Calculated properties

We ran DFT-PBEsol on Ag2EuSi2 (space group No. 139) (+1.6% (110) biaxial strain, out-of-plane dimension fixed) and found that its mean NN distance is 2.612 angstrom, its distance from europium to the closest atom in its first coordination shell is 3.196 angstrom and its distance from Eu to its farthest first-shell neighbor is 3.409 angstrom.
When Fe3CaO4 (space group No. 221) (collinear up-up-down state) is calculated with DFT-PBEsol, the mean NN distance is 2.188 angstrom.
When Ta2Nb2SiC2 (space group R3m) (+2.4% biaxial strain in the (0001) plane, other dimensions held) is calculated with DFT (r2SCAN), the mean NN distance is 2.292 angstrom, the distance from carbon to the closest atom in its first coordination shell is 2.194 angstrom and the distance from C to its farthest first-shell neighbor is 2.225 angstrom.
We ran DFT (r2SCAN) on Ge3Si2C (space group No. 156) ([11-20], [0001] shear strain component = +3%) and found that its mean NN distance is 2.188 angstrom, its distance from carbon to the closest atom in its first coordination shell is 2.004 angstrom and its distance from C to its farthest first-shell neighbor is 2.219 angstrom.
We ran DFT (r2SCAN) on In2AlPdRh2Zr3 (space group No. 38) (+2% (001) biaxial strain, out-of-plane dimension fixed) and found that its mean NN distance is 2.691 angstrom, its distance from aluminum to the closest atom in its first coordination shell is 2.528 angstrom and its distance from Al to its farthest first-shell neighbor is 3.146 angstrom.
When PbSr5Se6 (space group No. 162) (constrained to the Sr5PbTe6 lattice) is calculated with DFT (r2SCAN), the mean NN distance is 3.357 angstrom and the average nearest-neighbor distance at the 6-coordinate Se site is 3.359 angstrom.
We ran r2SCAN+D3(BJ) on Ti3Se5Te (space group No. 146) (constrained to the Hf3Se5Te lattice) and found that its mean NN distance is 2.611 angstrom and its average nearest-neighbor distance at the 6-coordinate Ti site is 2.636 angstrom.
When LaYSbBi (space group No. 160) (uniaxial ε_[11-20] = +2%, ε⊥ = 0) is calculated with DFT (r2SCAN), the mean NN distance is 3.182 angstrom, the distance from bismuth to the closest atom in its first coordination shell is 3.184 angstrom and the distance from Bi to its farthest first-shell neighbor is 3.327 angstrom.
When PdSiSe3 (space group No. 12) (uniaxial ε_[100] = +2%, ε⊥ = 0) is calculated with r2SCAN+rVV10, the mean NN distance is 2.324 angstrom, the distance from silicon to the closest atom in its first coordination shell is 2.288 angstrom and the distance from Si to its farthest first-shell neighbor is 2.306 angstrom.
When Sn4Cd2Se5Te (space group No. 156) (constrained to the Pb2Sn4Se5Te lattice) is calculated with DFT (r2SCAN), the mean NN distance is 2.865 angstrom and the average nearest-neighbor distance at the 6-coordinate Cd site is 3.026 angstrom.
We ran r2SCAN+D3(BJ) on GaSeBr7 (space group No. 7) (uniaxial ε_[100] = +2%, ε⊥ = 0) and found that its mean NN distance is 2.340 angstrom, its distance from bromine to the closest atom in its first coordination shell is 2.328 angstrom and its distance from Br to its farthest first-shell neighbor is 2.354 angstrom.
We ran DFT (r2SCAN) on GaIn3As2Sb2 (space group No. 25) (uniaxial ε_[010] = +1%, ε⊥ = 0) and found that its mean NN distance is 2.664 angstrom, its distance from arsenic to the closest atom in its first coordination shell is 2.562 angstrom and its distance from As to its farthest first-shell neighbor is 2.685 angstrom.
When Cr3Ir (space group Pm-3n) (+3% biaxial strain in the (001) plane, other dimensions held) is calculated with DFT (r2SCAN) (remark: doubtful), the mean NN distance is 2.372 angstrom.
When HgCd3S4 (space group R3m) (on the lattice of HgZn3S4) is calculated with DFT-PBEsol, the mean NN distance is 2.370 angstrom and the average nearest-neighbor distance at the 4-coordinate Cd site is 2.372 angstrom.
When MgAg2Zn (space group P4/mmm) (on the lattice of MgAg2Sn) is calculated with DFT (r2SCAN), the mean NN distance is 3.007 angstrom and the average nearest-neighbor distance at the 12-coordinate Zn site is 3.017 angstrom.
When AlCu4Ni2 (space group No. 160) (-2.4% (0001) biaxial strain, out-of-plane dimension fixed) is calculated with DFT-PBEsol, the mean NN distance is 2.461 angstrom, the distance from aluminum to the closest atom in its first coordination shell is 2.414 angstrom and the distance from Al to its farthest first-shell neighbor is 2.541 angstrom.
When ZrHfCa3O7 (space group No. 107) (constrained to the Ca3HfTiO7 lattice) is calculated with DFT (r2SCAN), the mean NN distance is 2.088 angstrom and the average nearest-neighbor distance at the 6-coordinate Zr site is 2.007 angstrom.
We ran DFT (r2SCAN) on Ga2Ru2Ca3Sr (space group No. 8) ([010], [100] shear strain component = +1.12%) and found that its mean NN distance is 2.776 angstrom, its distance from ruthenium to the closest atom in its first coordination shell is 2.439 angstrom and its distance from Ru to its farthest first-shell neighbor is 2.449 angstrom.
When CuUAs2 (space group No. 129) (+1.5% (001) biaxial strain, out-of-plane dimension fixed) is calculated with DFT-PBEsol, the mean NN distance is 2.696 angstrom, the distance from arsenic to the closest atom in its first coordination shell is 2.519 angstrom and the distance from As to its farthest first-shell neighbor is 2.964 angstrom.
We ran DFT (r2SCAN) on GaNiCr4C2 (space group No. 187) (uniaxial ε_[11-20] = +1.5%, ε⊥ = 0) and found that its mean NN distance is 2.105 angstrom, its distance from nickel to the closest atom in its first coordination shell is 2.540 angstrom and its distance from Ni to its farthest first-shell neighbor is 2.867 angstrom.
When VCrO4 (space group No. 12) (constrained to the NiVO4 lattice) is calculated with DFT (r2SCAN), the mean NN distance is 1.771 angstrom and the average nearest-neighbor distance at the 6-coordinate Cr site is 1.923 angstrom.
When Co5Mn4 (space group No. 139) (uniaxial ε_[100] = +3.6%, ε⊥ = 0) is calculated with DFT (r2SCAN), the mean NN distance is 2.456 angstrom, the distance from cobalt to the closest atom in its first coordination shell is 2.444 angstrom and the distance from Co to its farthest first-shell neighbor is 2.607 angstrom.
When SrZrF6 (space group Fm-3m) (on the lattice of SrTiF6) is calculated with DFT (r2SCAN), the mean NN distance is 2.025 angstrom and the average nearest-neighbor distance at the 6-coordinate Zr site is 1.986 angstrom.
When Mg2Ge (space group No. 62) (+1.6% (001) biaxial strain, out-of-plane dimension fixed) is calculated with DFT (r2SCAN), the mean NN distance is 2.707 angstrom, the distance from germanium to the closest atom in its first coordination shell is 2.659 angstrom and the distance from Ge to its farthest first-shell neighbor is 3.135 angstrom.